Calculations on the point defect Cl$_{O}$ (next to 1 Ta and 2 V) in TaVO$_4$ (Cmmm) (Cl doping level: 12.5%) with DFT-r2SCAN (remark: doubtful: the cells may differ in a second way, such as a distortion that only some of them made, so their differences needn't come from the stated change) yield a density of electronic states g(E) within roughly 0.4 eV on either side of the Fermi level of 0.258 states/eV per atom, a spin polarization near the Fermi level of 24.22 %, a total spin magnetic moment of the cell of 2.235 Bohr magnetons and a largest atomic spin magnetic moment of 0.801 Bohr magnetons.
With DFT-PBEsol, we obtain for the neutral point defect Va$_{Zr}$ (site 3 of 3) in HfZr$_3$NbN$_5$ (Cm) (supercell of 30 atoms) a density of electronic states g(E) within roughly 0.4 eV on either side of the Fermi level of 0.297 states/eV per atom.
With DFT-PBE, we obtain for the point defect Ga$_{Si}$ in WSiC$_2$ (R3m) (Ga doping level: 14.3%) a density of electronic states g(E) within roughly 0.4 eV on either side of the Fermi level of 0.383 states/eV per atom.
With PBE+D3(BJ), we obtain for the point defect Cl$_{S}$ (next to 3 Mo) in TiMoS$_4$ (P$\bar{6}$m2) (Cl doping level: 25%) (remark: doubtful) a density of electronic states g(E) within roughly 0.4 eV on either side of the Fermi level of 0.600 states/eV per atom.
Calculations on SnPt$_2$Se$_6$ (P$\bar{3}$m1) with DFT-PBE yield a density of electronic states g(E) within roughly 0.4 eV on either side of the Fermi level of 0.205 states/eV per atom.
Calculations on the point defect C$_{N}$ in Ca$_4$In$_2$N (I4$_1$/amd) (substitution level 1/4) with DFT-r2SCAN yield a density of electronic states g(E) within roughly 0.4 eV on either side of the Fermi level of 0.379 states/eV per atom.
Calculations on Ta$_3$Mo$_2$C$_5$ (Immm) with revPBE yield a density of electronic states g(E) within roughly 0.4 eV on either side of the Fermi level of 0.463 states/eV per atom.
With DFT-PBE, we obtain for the neutral point defect C$_{i}$ in EuGe2-type CaSi$_2$ (P$\bar{3}$m1) (supercell of 27 atoms) a density of electronic states g(E) within roughly 0.4 eV on either side of the Fermi level of 0.189 states/eV per atom.
With DFT-PBEsol, we obtain for the neutral point defect Va$_{C}$ (site 1 of 2) in Hf$_7$ZrC$_4$N$_4$ (Fmm2) (supercell of 32 atoms) a density of electronic states g(E) within roughly 0.4 eV on either side of the Fermi level of 0.251 states/eV per atom.
With DFT-PBE, we obtain for HfC (I4/mmm) a density of electronic states g(E) within roughly 0.4 eV on either side of the Fermi level of 0.147 states/eV per atom.
With DFT-PBE, we obtain for the neutral point defect C$_{i}$ in L12 MnNi$_3$ (supercell of 32 atoms) a density of electronic states g(E) within roughly 0.4 eV on either side of the Fermi level of 0.875 states/eV per atom, a spin polarization near the Fermi level of 7.17 %, a total spin magnetic moment of the cell of 37.48 Bohr magnetons and a largest atomic spin magnetic moment of 3.238 Bohr magnetons.
With DFT-r2SCAN, we obtain for the point defect Ge$_{Si}$ (site 1 of 2) in hexagonal Pd$_2$Si (Ge doping level: 5.56%) a density of electronic states g(E) within roughly 0.4 eV on either side of the Fermi level of 0.203 states/eV per atom.
With SCAN, we obtain for ScS (Immm) a density of electronic states g(E) within roughly 0.4 eV on either side of the Fermi level of 0.489 states/eV per atom.
With WC, we obtain for Te (P4/mmm) a density of electronic states g(E) within roughly 0.4 eV on either side of the Fermi level of 0.567 states/eV per atom.
With DFT-PBE, we obtain for the point defect Ge$_{Al}$ (site 1 of 2) in Li$_9$Al$_4$ (P$\bar{1}$) (substitution level 1/8) a density of electronic states g(E) within roughly 0.4 eV on either side of the Fermi level of 0.242 states/eV per atom.
With DFT-PBE, we obtain for the point defect Cd$_{Al}$ in S-MgCuAl$_2$ (substitution level 1/16) a density of electronic states g(E) within roughly 0.4 eV on either side of the Fermi level of 0.274 states/eV per atom.
Calculations on the point defect As$_{Ge}$ (site 3 of 7) in Sn$_5$Ge$_{11}$ (Pmm2) (As doping level: 9.09%) with DFT-PBEsol (remark: doubtful) yield a density of electronic states g(E) within roughly 0.4 eV on either side of the Fermi level of 0.198 states/eV per atom.
Calculations on the point defect Mg$_{Pb}$ in Ga$_4$PbSi (R3m) (substitution level 1/4) with AM05 yield a density of electronic states g(E) within roughly 0.4 eV on either side of the Fermi level of 0.401 states/eV per atom.
Calculations on the point defect C$_{N}$ in Al$_2$NP (R$\bar{3}$m) (C doping level: 25%) with PBE+D3 yield a density of electronic states g(E) within roughly 0.4 eV on either side of the Fermi level of 0.194 states/eV per atom.
Calculations on Si$_3$C (C2/m) with GFN1-xTB (tight binding) yield a density of electronic states g(E) within roughly 0.4 eV on either side of the Fermi level of 0.123 states/eV per atom.
With DFT-r2SCAN, we obtain for NiCuO$_4$ (Imma) (remark: doubtful) a density of electronic states g(E) within roughly 0.4 eV on either side of the Fermi level of 0.350 states/eV per atom and a spin polarization near the Fermi level of 80.20 %.
Calculations on the point defect Ga$_{Si}$ (site 3 of 4) in HfTiSi$_4$ (Amm2) (Ga doping level: 5%) with optB88-vdW yield a density of electronic states g(E) within roughly 0.4 eV on either side of the Fermi level of 0.255 states/eV per atom.
With DFT-PBEsol, we obtain for the point defect Ge$_{Al}$ (next to 9 Al and 3 Cu) in Cu$_4$Al$_3$ (R$\bar{3}$m) (Ge doping level: 16.7%) a density of electronic states g(E) within roughly 0.4 eV on either side of the Fermi level of 0.322 states/eV per atom.
With DFT-PBE, we obtain for the point defect As$_{Te}$ in InGaTe$_2$ (R$\bar{3}$m) (As doping level: 7.14%) a density of electronic states g(E) within roughly 0.4 eV on either side of the Fermi level of 0.411 states/eV per atom.